We ran DFT-r2SCAN on Cu2MgSiS2Se2 in Fmm2 and found that its energy of formation is -0.75 eV/atom. We ran r2SCAN+SOC on the (11-20) surface of In2Ga2PSb3 in R-3m (4.0 Å film) and found that its work function is 4.64 eV. We ran vdW-DF2 on the (10-10) facet of Zn2Ni6Ge in P-62m (film thickness 17.6 Å) and found that its work function is 5.11 eV. We ran DFT-HSE06 on the (010) surface of RhSbO4 in P21/c (6.9 Å film) and found that its calculated band gap is 2.17 eV. When As substituting for Se (next to 3 Bi) in Ca2Bi2Se5 in P-3m1 (5% As) is calculated with HSE06+D3(BJ) (remark: doubtful), the calculated widest gap near the Fermi level is 0.863 eV, the net spin moment of the cell is 0.500 μB and the largest spin moment on one atom is 0.105 μB. We ran DFT-r2SCAN on neutral Si_C in Cr2Sc2CSi2 in C2/m (28-atom host supercell) and found that its density of states within about 0.4 eV of the Fermi level is 0.407 states/eV per atom. When neutral H_i in ordered Cs0.5Na0.5C in Pbcm (32-atom cell, μ_i = μ_i(pure element)) is calculated with SevenNet-0 (machine-learned potential), the defect formation energy is -0.71 eV. We ran DFT-r2SCAN on Cu_Zn in ordered Cd0.5Zn0.5Te in R3m (1 in every 7 substituted) and found that its substitution energy is 1.37 eV.